compound, space group, system, method, remark, result
the gas-phase reaction TiCl3(NEtMe) → TiCl3(NHMe) + C2H4, -, -, ωB97M-V//PBE0-D3(BJ), not checked against measurements, "enthalpy of reaction at 298 K 90.5 kJ mol⁻¹; ΔG (298 K, 1 bar) 41 kJ mol⁻¹; ΔG (500 K, 1 bar) 7 kJ mol⁻¹; ΔG (700 K, 1 bar) -28 kJ mol⁻¹"
HfF4 bulk, C2/c, etch reaction HfF4(s) + CH4(g) → HfF3(CH3)(g) + HF(g), HSE06-D3(BJ)//r2SCAN+rVV10, only r2SCAN+rVV10 has a lab check's verdict, overall ΔE per removed atom 4.53 eV
Ru_4 on the (101) surface of α-cristobalite SiO2 bearing 4.9 F atoms per nm², -, no chemical reaction with the support, r2SCAN+rVV10, "this method missed its lab check; rests on an intact structure that is metastable against reacting with the surface; the program warned about an electronic state; the flat form may be barely stable, or a saddle", energy of the heaped or upright form less the flat-lying form -0.06 eV
amorphous 3:1:1 indium-gallium-zinc oxide, -, "O atom (bonded to 3 In and 1 Zn; to 2 In and 1 Zn without the defect; 1.91 Å from the defect) at an O vacancy holding one H (charge -1; as H on metal; the missing O was bonded to 2 In and 1 Zn; nearest metals In at 1.6 Å, In at 2.1 Å, In at 2.2 Å, Zn at 2.6 Å and Zn at 3.1 Å)", r²SCAN, "such values missed their lab check; a learned potential made the glass; it may ionize in a larger cell; metals trap two of the electrons, and in HSE06 such forms are almost never as stable as charge +1", ¹⁷O NMR quadrupolar coupling parameter C_Q 3.70 MHz; asymmetry parameter of the nuclear quadrupole interaction 0.48
gas-phase reaction YCl2(SMe) → YCl2 + SMe, -, -, ωB97M(2)//PBE0-D3(BJ), not checked against measurements, enthalpy of bond dissociation at 298 K 355.5 kJ mol⁻¹
SiGe (F-43m) with Bi on 6.25% of the Si sites (1.5×10²¹ cm⁻³), -, "ordered alloy, periodic array of neutral dopants, at the undoped r2SCAN lattice, no spin-orbit coupling", HSE06 on r2SCAN geometries, not checked against measurements, doping-induced shift of the lowest level of the split conduction band edge -0.185 eV; spectral weight of the lowest sublevel of the split CBM 87 %; energy of the second-lowest split conduction-band-edge level in the doped crystal relative to the undoped edge 0.324 eV; Bloch spectral weight of the next-to-lowest level of the split CB edge 10 %
amorphous 2:3:1 indium-gallium-zinc oxide, -, "O atom (bonded to 1 In and 2 Ga; to 3 Ga without the defect; 3.26 Å from the defect) at interstitial H (charge -1; as a hydroxyl; nearest metals Zn at 2.5 Å, Ga at 2.5 Å, Ga at 2.6 Å, Ga at 2.8 Å and Ga at 3.2 Å)", LAK on r2SCAN geometries, "such values missed their lab check; a learned potential made the glass; metals trap two of the electrons, and in HSE06 such forms are almost never as stable as charge +1", ¹⁷O NMR quadrupolar coupling parameter C_Q 4.70 MHz
Zn-Ta co-doped wurtzite GaN with 16.7% Zn and 8.33% Ta on the cation sites, -, "cell and ions relaxed to zero stress, single Ga36Zn8Ta4N48 SQS cell", r²SCAN, not checked against measurements, thickness coupling coefficient kt² 1.9 %
a single Cu adatom on bare MgO(100), -, -, transition-state theory on HSE06//r2SCAN+rVV10 with r2SCAN+rVV10's prefactor, the same calculation in r2SCAN+rVV10 missed its lab check on barriers, single-path hopping rate in the most favourable direction at 25 °C 14000 s⁻¹; single-path hopping rate in the most favourable direction at 100 °C 600000 s⁻¹; single-path hopping rate in the most favourable direction at 250 °C 4.3e+07 s⁻¹; single-path hopping rate in the most favourable direction at 400 °C 4.6e+08 s⁻¹
MoSi2, I4/mmm, "Sn on Mo's site, rich limits set by the pure elements or spontaneous vacancies, ignoring other compounds", optB86b-vdW on r2SCAN geometries, not checked against measurements; may not be converged with the cell's size, "defect formation energy of dissolved Sn, Mo-rich chemical potentials, bulk Sn reference 5.87 eV; defect formation energy of dissolved Sn, Si-rich chemical potentials, bulk Sn reference 4.49 eV"
"hydroxylated β-Ga2O3(010) surface (5.8 terminal OH nm⁻², 5.8 bridging OH nm⁻²)", -, "reaction O-H* + ZnMe2 → O-ZnMe* + CH4 (first ligand exchange), 1.37 nm² surface cell", rev-vdW-DF2//r2SCAN+rVV10, not checked against measurements, "adsorption energy of the reactant before it reacts (negative values mean binding) -0.54 eV; energy of reaction between isolated reactants and isolated products -1.68 eV; reaction energy from separated reactants to adsorbed products, before desorption -1.80 eV; ΔE_des of the gaseous product 0.12 eV"
B_1 on monolayer MoS2, -, -, GGA-PBEsol, "not checked against measurements; the adatom is metastable, as it's lower once it enters or rearranges the surface", "adatom adsorption energy E_ads (gas-phase atom as zero, negative if bound) -3.220 eV"
"AlEt3 adsorbed on hydroxylated monoclinic ZrO2(-111), with 4.5 bridging OH per nm²", -, "adsorbed as the whole molecule, 0.75 per square nanometre", rev-vdW-DF2//r2SCAN+rVV10, "not checked against measurements; counts from the monomer, though the vapour can be largely dimers; a bond of the surface opens", "adsorption energy, defined as E(adsorbate/surface) − E(surface) − E(free adsorbate) -1.86 eV"
an extra Cl atom in amorphous MoN, -, mean over cells, r2SCAN on a learned potential's geometries, "a learned potential made the glass; too high, as those sites weren't relaxed in DFT", median energy of its other sites above the most stable 4.88 eV
"HexSH adsorbed on Ru(0001), with a quarter layer of O in hcp hollows (2×2)", -, "coverage 0.99 per nm², intact", r2SCAN+rVV10, not checked against measurements, "adsorption energy, defined as E(adsorbate/surface) − E(surface) − E(free adsorbate) -2.22 eV"
gas-phase dissociation GaBr3(NCMe) → GaBr2(NCMe) + Br, -, NCMe: acetonitrile, r2SCAN-D4//ωB97X-D3(BJ), not checked against measurements, ΔE_diss(0 K) 3.73 eV
gas-phase ion-pair formation e⁻ + BuPO3H2 → CH3CH2CH2CH2P(O)OH⁺ + OH⁻ + e⁻, -, parent molecule: butylphosphonic acid, ωB97M-V//ωB97X-D3(BJ), not checked against measurements, thermochemical threshold at 0 K 10.43 eV
"near-interfacial V_O defect with one F atom added, a-SiO2 on a-InGaZnO4, model #2", -, 0.5 Å from interface 1 on the amorphous InGaZnO4 side, HSE, one site in one model, "total spin magnetic moment (q = +1) 0.00 μ_B; distance from the F atom to its nearest bonded neighbor, Si, in the +1 charge state 1.615 angstrom; partial charge of the fluorine atom from intrinsic atomic orbitals, charge state +1 -0.54 e"
"(Ta, N) co-substituted perovskite SrHfO3 (1 Ta on Hf sites and 1 N on O sites per 8 formula units)", -, "most stable configuration found, fully relaxed, P1 symmetry, pseudocubic a ≤ b ≤ c, clamped single-domain values at 0 K", LDA, "not checked against measurements; the cell is polar, so this may be a frozen ferroelectric's response", "ε_r along a between E = −1 and +1 MV/cm 32.2; dielectric polarisation induced along a by a 1 MV cm⁻¹ field in the lower-permittivity sense 2.76 μC/cm2; energy stored per unit volume at 1 MV/cm along a, in the less easily polarised sense 1.38 J/cm³; induced dipole moment per unit volume along a at 1 MV/cm (softer bias polarity) 2.77 μC/cm2; dielectric energy density under 1 MV/cm applied in the more polarizable sense along a 1.38 J/cm³"
amorphous In-Ga-Zn oxide (In:Ga:Zn = 5:1:6), -, "In atom (neighbours O at 2.01, 2.08, 2.19, 2.22 and 2.40 Å; nearest metal In at 3.11 Å; 6.75 Å from the defect) at an O vacancy (charge +1; the missing O was bonded to 2 In and 2 Zn; nearest metals In at 1.7 Å, In at 2.1 Å, Zn at 2.4 Å, Zn at 2.7 Å and Zn at 2.9 Å)", HSE06 on r2SCAN geometries, a learned potential made the glass; it may ionize in a larger cell; this form is never the stable one in HSE06, s contribution to the local spin moment in the PAW sphere 0.001 electrons; l = 1 projected spin population in the atom's PAW augmentation sphere 0.000 electrons; d component of the site-projected spin magnetisation (PAW sphere) 0.000 electrons
CHCH(O)CHCHC adsorbed on W(110), -, -, RPBE//rev-vdW-DF2, the same calculation in rev-vdW-DF2 missed its lab check, "E_form (ref. CH4(g), H2O(g), H2(g)) 5.36 eV"
AlBrI2 adsorbed on Al-terminated Al3Ta(110), -, -, optB88-vdW//rev-vdW-DF2, the same calculation in rev-vdW-DF2 missed its lab check, "energy of adsorption (negative = exothermic) -2.55 eV; formation energy taking Al(s), HBr(g), HI(g) and H2(g) as the reference states -5.61 eV"
inward hopping of H at the Ir (111) facet, -, "9 H adatoms per cell (15.5 per nm²), the least tightly bound one going from its lowest-energy adsorbed state to its lowest-energy absorbed state up to 2.15 Å deep, the rest staying on the surface", RPBE on rescaled rev-vdW-DF2 geometries, not checked against measurements; a lower route may have been missed, overall energy barrier without zero-point correction 0.99 eV
porous OSG low-k dielectric (SiCOH) with Si:CH3 = 3:2 (represented by Si27C18O45H54), -, "one CH4 molecule, most stable site in a single supercell, center 2.55 Å from the nearest unperturbed host atom, shortest guest–host distance d(H–H) = 2.34 Å, static", r2SCAN+rVV10, the glass is a bond-switching model, highest harmonic vibrational wavenumber of the guest in the rigid glass 3150 cm-1; 2nd highest harmonic vibrational wavenumber of the guest in the rigid glass 3140 cm-1; 3rd highest harmonic frequency from the guest-only partial Hessian 3130 cm-1; 4th highest harmonic normal-mode frequency of the gas species with the glass network fixed 3010 cm-1; 5th highest harmonic normal-mode frequency of the gas species with the glass network fixed 1550 cm-1; 6th highest harmonic normal-mode frequency of the gas species with the glass network fixed 1540 cm-1
a single Rh adatom on one layer of pseudomorphic Cu on Rh(111), -, -, transition-state theory on r2SCAN+rVV10 with PBEsol's prefactor, "not checked against measurements; the slab's magnetism may be an artefact; the added element's arrangement is assumed; only a scale, as the barrier is under 3 kT", single-path hopping rate in the most favourable direction at 25 °C 2.5e+11 s⁻¹; single-path hopping rate in the most favourable direction at 100 °C 4.2e+11 s⁻¹; single-path hopping rate in the most favourable direction at 250 °C 7.4e+11 s⁻¹; single-path hopping rate in the most favourable direction at 400 °C 1e+12 s⁻¹
amorphous 4:1:1 indium-gallium-zinc oxide, -, "O atom (bonded to 3 In and 1 Ga; 3.35 Å from the defect) at an O vacancy (charge 0; the missing O was bonded to 3 In and 1 Zn; nearest metals In at 1.9 Å, In at 2.0 Å, In at 2.4 Å, Zn at 2.7 Å and Ga at 3.6 Å)", HSE06 on r2SCAN geometries, such values missed their lab check; a learned potential made the glass; it may ionize in a larger cell, ¹⁷O NMR quadrupolar coupling parameter C_Q -3.34 MHz
GaP, -, substitutional Ni on the Ga site, r²SCAN, -, Ni local moment for q = -2 (PAW sphere) 0.61 μ_B
gas-phase abstraction from SiH2Cl2 by CH3 to form SiHCl2 and CH4, -, -, transition-state theory with Eckart tunneling on PBE0-D3(BJ)//ωB97X-D3(BJ), -, log10 of the bimolecular rate constant in cm³/(molecule·s) at 100 °C (high-pressure limit) -13.7; log10 of the bimolecular rate constant in cm³/(molecule·s) at 200 °C (high-pressure limit) -13.4; log10 of the bimolecular rate constant in cm³/(molecule·s) at 300 °C (high-pressure limit) -13.2; log10 of the bimolecular rate constant in cm³/(molecule·s) at 400 °C (high-pressure limit) -13.1
TiAl, No. 123, "oxygen trapped by the titanium vacancy, O coordination: 2 Al + 3 Ti", r²SCAN, "run without spin, though r2SCAN would give the crystal moments; rough, from a coarse k-mesh", V_rel -2.4 Å³
gas-phase protolysis MoO2Br2 + (CH3)2NNH2 → MoO2(CH3N(CH3)NH)Br + HBr, -, -, PBE0-D3(BJ)//ωB97X-D3(BJ), the same calculation in ωB97M-V missed its lab check on transition metals' reaction enthalpies, ΔH_rxn at 298 K 1.1 kJ mol⁻¹
"CH2CHCH2(ads) → CH2CH(ads) + CH2(ads) on δ-Ni2Si(100) with Ni termination, axes b < a < c", -, -, rev-vdW-DF2, not checked against measurements, "surface reaction energy ΔE, each adsorbate in its own cell 0.84 eV"
low-density amorphous InGaZnO4 (5.24 g/cm³), -, "Zn atom (neighbours O at 1.92, 1.95 and 2.34 Å; H at 1.64 Å; nearest metal Zn at 2.64 Å; 1.64 Å from the defect) at interstitial H (charge -1; as H on metal; nearest metals Zn at 1.6 Å, Zn at 1.8 Å, Zn at 3.3 Å, Ga at 3.4 Å and Ga at 3.7 Å)", LAK ΔSCF on r2SCAN geometries, "not checked against measurements; a learned potential made the glass; usually not the lowest form at this charge; without the cell's charged background, about 0.2 eV higher per unit of positive charge", Zn 2p BE shift vs. mean Zn BE of the defect-free film 0.28 eV